{"compound": "adsorbate-free Ni(111)", "system": "surface Ni atom (bonded to 9 Ni, and to Co of the adsorbate; 0.1 Å below the adsorbate-free surface's top heavy atom) beside the adsorbed product of the step CoCp(CO)2 → Co(C5H5)(CO)* + CO*, adsorption density 1.20 nm⁻²", "method": "r²SCAN ΔSCF on r²SCAN+rVV10 geometries", "remark": "its lab check passed, but had no case like this; the product may have lower forms; about the mean of a spin-split line", "core-level Ni 2p3/2 binding-energy shift (relative to the substrate's own line) [eV]": 0.04, "initial-state part of the Ni 2p3/2 shift (relative to the substrate's own line) [eV]": -0.08, "final-state (screening) part of the Ni 2p3/2 shift (relative to the substrate's own line) [eV]": 0.12}